First-principles data

Within r²SCAN, the scandium telluride Sc2Te (space group Pnma) is found to have a mean atomic volume of 23.7 A^3/atom.

Within r2SCAN+rVV10, CdNaBS3 (space group Cc) is found to have a mean atomic volume of 20.3 A^3/atom.

AlGaCo3Cu5O10 (space group R3m) was studied in r2SCAN+U, where its mean atomic volume equals 10.1 A^3/atom.

Ti3Mg3O2N4 (space group P-3m1) was studied in r²SCAN, where its mean atomic volume equals 9.5 A^3/atom.

pyrite-type CdSe2 was studied in r2SCAN+rVV10, where its mean atomic volume equals 24.4 A^3/atom.

Within HSE, the zinc gallium tin arsenide ZnGa2SnAs4 (space group I-42m) is found to have a mean atomic volume of 24.2 A^3/atom.

Within r2SCAN+rVV10, vanadium antimonate (space group P2_1/m) is found to have a mean atomic volume of 15.2 A^3/atom.

Within r2SCAN+rVV10, Sm6Ni20As13 (space group P-6) is found to have a mean atomic volume of 14.7 A^3/atom.

Sc4Lu2SiS5 (space group Cmcm) was studied in r²SCAN, where its mean atomic volume equals 19.0 A^3/atom.

Within r2SCAN+rVV10, PbK2TeCl2 (space group I4/mmm) is found to have a mean atomic volume of 32.5 A^3/atom.

Within r²SCAN, Zn3InAlO6 (space group R3m) is found to have a mean atomic volume of 11.4 A^3/atom.

Nb2TaAcLa2O12 (space group Cc) was studied in r²SCAN, where its mean atomic volume equals 13.9 A^3/atom.